Computed values

Task: estimate the r2SCAN result for Zn₂SmLi₅ in No. 123.
Answer: calculated density 3.27 g cm⁻³ and density of states at the Fermi energy 0.544 per eV per atom

When GeO2 (tetragonal, P42/mnm) is measured, the density is 6.24 g/cm³ and the cohesive energy is 4.9919 eV per atom (0 K).
Task: estimate the r2SCAN+rVV10 result for GeO₂ in No. 58.
Answer: calculated density 5.67 g cm⁻³, E_compound − E_competing phases 117 meV atom⁻¹ and cohesive energy 5.04 eV atom⁻¹

Experiment gives Fe3S4 (greigite, Fd-3m) a density of 4.079 g/cm³ (X-ray).
Q: What does r2SCAN+rVV10 give for Fe3S4 in C2/m?
A: The calculated density is 4.01 g cm⁻³, the E_compound − E_competing phases is 103 meV atom⁻¹, the cohesive energy is 4.32 eV atom⁻¹ and the density of states at the Fermi energy is 0.37 per eV per atom.

Task: estimate the r2SCAN result for FeF₄ in No. 65.
Answer: calculated density 3.35 g cm⁻³, E_compound − E_competing phases 62 meV atom⁻¹ and cohesive energy 3.77 eV atom⁻¹

Q: What does r2SCAN give for SiBO₃F in No. 146?
A: The calculated density is 1.04 g cm⁻³ and the cohesive energy is 6.25 eV atom⁻¹.

Q: What does r2SCAN give for Tl₃PS₆ in No. 5?
A: The calculated density is 5.02 g cm⁻³ and the cohesive energy is 3.08 eV atom⁻¹.

Q: What does r2SCAN+rVV10 give for InHg₂AgTe₄ in No. 121?
A: The calculated density is 6.91 g cm⁻³, the E_compound − E_competing phases is 1 meV atom⁻¹ and the cohesive energy is 2.41 eV atom⁻¹.

In experiments on V2NaO5 (α', Pmn21), the density is 3.42 g/cm³ (directly measured density).
Q: What does r2SCAN+U give for alpha′-V₂NaO₅?
A: The calculated density is 3.50 g cm⁻³ and the E_compound − E_competing phases is -8 meV atom⁻¹.